At the PET-OMat-S (machine-learned potential) level, Ge3SSeTe in Cm shows a minimum optical phonon frequency ω_min at the Γ point (imaginary modes negative) of 62.77 cm^-1.
At the MACE-MPA-0 (machine-learned potential) level, rhombohedral Ti2Fe3Sb2 in R3m shows a minimum optical phonon frequency ω_min at the Γ point (imaginary modes negative) of 110.2 cm^-1.
At the PBEsol level, orthorhombic ScTi5Co6 in Immm shows a minimum optical phonon frequency ω_min at the Γ point (imaginary modes negative) of 112.0 cm^-1.
According to PBEsol, SrAu2ZnSn in I-4m2 has a minimum optical phonon frequency ω_min at the Γ point (imaginary modes negative) of 45.41 cm^-1.
At the rVV10 level, monoclinic ZrSn4S10 in C2/m shows a minimum optical phonon frequency ω_min at the Γ point (imaginary modes negative) of 34.36 cm^-1.
According to MACE-MPA-0 (machine-learned potential), monoclinic Na2Li2IrO4 in C2/m has a minimum optical phonon frequency ω_min at the Γ point (imaginary modes negative) of 129.2 cm^-1.
According to MEAM (force field), WNi2 in P6/mmm has a minimum optical phonon frequency ω_min at the Γ point (imaginary modes negative) of 234.7 cm^-1.
According to PBEsol, monoclinic BaRuCoO5 in C2/c (remark: doubtful) has a minimum optical phonon frequency ω_min at the Γ point (imaginary modes negative) of 38.04 cm^-1.
According to PBEsol, hexagonal CePdSb in P63/mmc has a minimum optical phonon frequency ω_min at the Γ point (imaginary modes negative) of -58.28 cm^-1.
According to PBEsol, cubic MnCoPtGa in F-43m has a minimum optical phonon frequency ω_min at the Γ point (imaginary modes negative) of 173.7 cm^-1.
At the SevenNet-0 (machine-learned potential) level, cubic CaAlF6 in Fm-3m shows a minimum optical phonon frequency ω_min at the Γ point (imaginary modes negative) of -50.81 cm^-1.
According to PBEsol, hexagonal FrYO2 in P63/mmc has a minimum optical phonon frequency ω_min at the Γ point (imaginary modes negative) of 33.82 cm^-1.
At the MACE-MPA-0 (machine-learned potential) level, orthorhombic Sr3Cu2O5 in Immm shows a minimum optical phonon frequency ω_min at the Γ point (imaginary modes negative) of 79.91 cm^-1.
At the PBEsol level, monoclinic MgHgS2 in Cm shows a minimum optical phonon frequency ω_min at the Γ point (imaginary modes negative) of 48.72 cm^-1.
At the PBEsol level, orthorhombic K2VCl3F in Immm (remark: not the ground state) shows a minimum optical phonon frequency ω_min at the Γ point (imaginary modes negative) of 58.30 cm^-1.
According to PBEsol, VMo3 in Fm-3m has a minimum optical phonon frequency ω_min at the Γ point (imaginary modes negative) of 224.5 cm^-1.